We ran r²SCAN on monoclinic SrCa5S6 [C2/m, monoclinic] and found that its gap slope with pressure is -37.1 meV/GPa, its computed gap slope with log volume is 2.21 eV, its computed least direct gap slope with log volume is 1.39 eV and its hydrostatic bulk modulus is 59.5 GPa.
When orthorhombic C2H12N6O6S2Zn [Fdd2, orthorhombic] is calculated with r2SCAN+rVV10, the gap slope with pressure is 138 meV/GPa, the computed gap slope with log volume is -4.24 eV, the computed least direct gap slope with log volume is -4.22 eV and the hydrostatic bulk modulus is 30.7 GPa.